First-principles data

We ran HSE06+D3(BJ) on a neutral F interstitial in PdF5 in C2/c (36-atom cell) and found that its electronic DOS in a window of about ±0.4 eV centered on the Fermi energy is 0.358 states/eV per atom.

When IrPd in Fddd is calculated with PBEsol, the cell volume per atom is 14.2 Å³ per atom.

When Ba2Ti13O22 in Cmce is calculated with HSE06 (remark: doubtful: the cell isn't fully relaxed), the calculated largest energy gap near the Fermi level is 0.345 eV and the calculated energy separation between the highest filled and lowest empty states is 0.345 eV.

When MgTaRh$_{2}$ in I4/mmm is calculated with r2SCAN, the a-axis length is 4.250 Å, the lattice constant c is 6.733 Å, the crystallographic density D$_{x}$ is 11.22 g cm⁻³, the avg. NN distance r$_{NN}$ is 2.711 Å and the shortest interatomic contact is 2.711 Å.

When Pd5CuIn4 in P4/mmm is calculated with PBEsol, the cell volume per atom is 16.3 Å³ per atom.

When a (11$\bar{2}$0)-oriented surface of Pb$_{2}$Cd$_{2}$SnSe$_{5}$ in R$\bar{3}$m (slab thickness = 6.3 Å) is calculated with HSE06, the electron affinity (EA) is 4.34 eV.

We ran SevenNet-l3i5 (machine-learned potential) on a neutral Rh-on-Ti antisite in TiRh2Si in I4/mmm (32-atom cell, from the pure elements) and found that its defect formation energy is 1.31 eV.

We ran PBEsol on a (010)-oriented surface of Al$_{2}$BAs$_{3}$ in Imm2 (slab thickness = 11.4 Å) and found that its electron affinity (EA) is 4.11 eV.

When Mn$_{2}$Fe$_{2}$CoPd$_{2}$Ni in Fmmm is calculated with WC, the magnetization M is 1.86 μB/atom.

When a (110)-oriented surface of MgMnF$_{4}$ in C2/c (slab thickness = 9.2 Å) is calculated with HISS, the highest spin moment of any atom is 4.488 Bohr magnetons.

We ran HSE03+SOC on SrLaRu$_{2}$Si$_{2}$ in P4mm and found that its electronic DOS in a window of about ±0.4 eV centered on the Fermi energy is 0.530 states/eV per atom.

When a (110)-oriented surface of Ag$_{6}$ZnSn$_{2}$ in Immm (slab thickness = 11.4 Å) is calculated with PBEsol, the work function Φ is 4.44 eV.